DFT results

GaI2Br in P21/c; hybrid DFT (HSE06); calculated band gap 3.4 eV
Zn2NiLa in Cmcm; DFT-PBE; calculated band gap 0.0 eV
KAgFeTe2 in Cmme; hybrid DFT (HSE06); calculated band gap 1.5 eV
AuCN in P6mm; hybrid DFT (HSE06); calculated band gap 1.8 eV